Simulation summary

Calculations on the aqueous conversion of [Y(HSO4)(H2O)8]²⁺ (tricapped trigonal prismatic, singlet, ligand bound by 1 sulfuryl O, protonated at sulfuryl O) to [Y(HSO4)(H2O)6]²⁺ (dodecahedral, singlet, ligand bound by 2 sulfuryl O, protonated at sulfuryl O) (balanced by liquid water; ligand, in any protonation state: sulfate) with PBE0-D3(BJ)/SMD//B3LYP-D4 with no outer waters (remark: not checked against measurements) yield a ΔG° at 25 °C of -7.9 kJ/mol.
Calculations on CH₃CH(CH₃)OH adsorbed on Ru(0001) with an O precoverage of 9.8 nm⁻² (1.02 nm² cell) with r2SCAN+rVV10//rev-vdW-DF2 (remark: the same calculation in rev-vdW-DF2 missed its lab check on clean surfaces) yield a binding energy to the surface (negative if bound) of -1.46 eV and a change in adsorption energy relative to the clean surface (positive = weaker binding) of -0.36 eV.